First-principles data

According to DFT (PBEsol), Nb2RuSi2 (P4/mbm) has a shear modulus (Hill average) of 125.4 GPa, a Young's modulus (Hill average) of 315.9 GPa, an elastic constant C11 of 395.4 GPa, an elastic constant C12 of 160.2 GPa, an elastic constant C13 of 141.5 GPa and an elastic constant C33 of 312.0 GPa. According to hybrid DFT (HSE06), BaSn2Te3 (C2/c) has a shortest distance between two atoms of 2.992 Å.